First-principles data

compound; space group; functional; modulus of elasticity in shear [GPa]; tensile modulus [GPa]
Dy₂Ni₃B₆; Cmmm; DFT (PBE); 136; 329